First-principles data

Crystal & Space group & Case & Functional & Result \\
\hline
Ru4RhAl5 & - & thin (110)-oriented layer, about 9 Å thick ({310} on the underlying cubic axes), with Pt for the outermost Al & optB88-vdW & density of electronic states g(E) within roughly 0.2 eV on either side of the Fermi level 1.006 states/eV per atom \\
MoVSeTe3 & C2/m & sheet, 1 layer & PBEsol+SOC & density of electronic states g(E) within roughly 0.2 eV on either side of the Fermi level 0.608 states/eV per atom; maximum local spin moment 0.736 Bohr magnetons; maximum absolute local orbital moment 0.019 Bohr magnetons \\
MgLaSn & I4/mmm, tetragonal & (100) slab, 9.1 Å film & r2SCAN+SOC & density of electronic states g(E) within roughly 0.2 eV on either side of the Fermi level 0.665 states/eV per atom \\
SrMg2Pt & Cmcm & (001) surface, 16.2 Å film & r2SCAN & density of electronic states g(E) within roughly 0.2 eV on either side of the Fermi level 0.522 states/eV per atom \\
Pt3Ni4 & R3m, rhombohedral & (11-20) slab, 6.6 Å film & r2SCAN & density of electronic states g(E) within roughly 0.2 eV on either side of the Fermi level 0.724 states/eV per atom; spin polarization near EF -50.60 %; maximum local spin moment 1.248 Bohr magnetons \\
SrPd2Ga & P63/mmc & - & r2SCAN+SOC & density of electronic states g(E) within roughly 0.2 eV on either side of the Fermi level 0.433 states/eV per atom \\
TaRuCu2 & I4/mmm, tetragonal & - & r2SCAN & density of electronic states g(E) within roughly 0.2 eV on either side of the Fermi level 0.389 states/eV per atom; mean Fermi speed 4.453 10⁵ m/s \\
NbMo2 & P-3m1 & - & PBEsol & density of electronic states g(E) within roughly 0.2 eV on either side of the Fermi level 0.579 states/eV per atom; Hill shear modulus 106.3 GPa; VRH Young's modulus 278.9 GPa; elastic tensor component C11 382.0 GPa; elastic tensor component C12 167.3 GPa; elastic tensor component C13 191.4 GPa \\